Computed values

We ran r2SCAN on Sr₆Ga₇O₁₆ (I4̄3d) and found that its G is 38 GPa and its E is 100 GPa.
When Y₂Pd₃Ga₄ (Cmce) is calculated with r2SCAN, the G is 22 GPa and the E is 63 GPa.